Computed values

Crystal  Space group  Theory  Unscreened plasma frequency [eV]  Fermi velocity vF (rms) [×10⁵ m/s]  ρ0λ product [×10⁻¹⁶ Ω m²]  Lowest plasma frequency ωp [eV]  Largest principal plasma frequency [eV]  ρλ along the most favorable axis [×10⁻¹⁶ Ω m²]
Nb₄AuC₃  P6₃/mmc, no. 194  DFT-r2SCAN  3.85  3.96  14.2  2.73  4.30  11.6
Dy₂CdGe₂  P4/mbm, no. 127  DFT-r2SCAN  2.94  5.08  30.6  2.62  3.48  20.2